* Ba8Bi5Se (I-4), neutral Ba interstitial, 28-atom cell, from the pure elements: r²SCAN E_f -0.3 eV
* O3-sodium titanium disulfide, neutral Ti vacancy defect, 28-atom cell, from the pure elements: AM05 (remark: doubtful: it includes the strain energy of another functional's geometry) E_f 3.0 eV
* InMg₉Sn₂ (#123), neutral H at an interstitial site, 24-atom cell, from the pure elements: HSE06 (remark: doubtful: it includes the strain energy of another functional's geometry) E_f 0.2 eV
* Hf₂NbS₈Zr (#6), neutral native S interstitial, 24-atom cell, from the pure elements: LDA (remark: doubtful: it includes the strain energy of another functional's geometry) E_f 0.5 eV